Calculated properties

crystal & space group & system & theory & result \\
\hline
GaSbO$_4$(010) surface & #14 & - & r²SCAN & surface energy 1.29 J/m² \\
MgInGa2 & P4/mmm & (110) surface & r²SCAN & surface energy 0.53 J/m² \\
HfTi$_2$TaN$_4$ & #164 & - & r²SCAN & net moment 0.00 μB per atom \\
Pr$_3$HfSb$_5$ & #193 & - & r²SCAN & density 7.95 g/cm³; energy above competing phases 30 meV/atom; states at Fermi level 0.34 per eV per atom \\
Pa$_3$C(011) surface & #71 & - & r²SCAN+rVV10 & work function 3.20 eV \\
zinc-blende GaN & F-43m & temperature: 300, bands: hse06, carriers: holes, doping: 19 & r²SCAN's bands fitted to HSE06's (with spin-orbit coupling) & band gap of the bands used, in HSE06 with spin-orbit coupling 3.00 eV \\
ordered YSe$_{0.75}$S$_{0.25}$ & #221 & - & r²SCAN+rVV10 & energy of formation -2.08 eV per atom \\
Y$_2$Mg$_3$Ru & #123 & - & r²SCAN & net moment 0.00 μB per atom \\
YZrAl$_6$ & #123 & - & isotropic Eliashberg theory in r²SCAN & superconducting temperature by isotropic Eliashberg theory in r2SCAN 0.0 K \\
ScPtAl & #62 & - & r²SCAN & resistivity at 300 K 30.5 μΩ cm \\
La$_4$O$_4$(Se$_2$)(SeO$_3$) & #2 & - & HSE06 & theoretical band gap 3.27 eV \\
Y$_2$O$_2$(O$_2$) & #12 & - & r²SCAN+rVV10 & bulk modulus 148 GPa \\
PtAl4 & C2/m & - & r²SCAN & density 5.99 g/cm³; cohesive energy 4.52 eV/atom; states at Fermi level 0.077 per eV per atom \\
Ti3NbC3N & Pm-3m & - & r²SCAN & density 5.78 g/cm³; cohesive energy 7.17 eV/atom; states at Fermi level 0.306 per eV per atom \\
CaGeSI & #164 & - & r²SCAN+rVV10 & energy of formation -1.36 eV per atom \\
Pb$_2$BiCu$_3$O$_7$ & #47 & - & r²SCAN & net moment 0.00 μB per atom \\